DFT results

| formula | symmetry | case | theory | remark | largest local d moment surviving at long times in the paramagnet [μ_B] | max. instantaneous d moment [μ_B] |
|---|---|---|---|---|---|---|
| K2NaCrF6 | Fm-3m, no. 225 | (110) slab, 8.8 Å slab | PBEsol+DMFT | - | 2.923 | 3.008 |
| FeNi6Ge | P4/mmm, no. 123 | - | PBEsol+DMFT | - | 2.599 | 2.805 |
| MnSeO4 (manganese selenate) | Pnma, no. 62 | nitrogen atom occupying an oxygen lattice site (N_O) (2-fold site), 6.25% N doping | PBEsol+DMFT | not the ground state | 4.855 | 4.870 |
| Fe3Co2 | P4/mmm, no. 123 | (110) slab, 4.0 Å slab | PBEsol+DMFT | - | 2.607 | 2.800 |
| La2CuO4 | Cmce | - | PBEsol+DMFT | - | 0.793 | 0.919 |
| ScMnFe4 | F-43m | - | PBEsol+DMFT | - | 3.715 | 3.839 |
| YMn3Al2Ga2O12 | C2/m | - | PBEsol+DMFT | not the ground state | 3.957 | 4.034 |
| Sc2Ti2Sn2O | I4/mmm, no. 139 | nitrogen atom occupying an oxygen lattice site (N_O), 1 out of 5 | PBEsol+DMFT | - | 0.369 | 1.658 |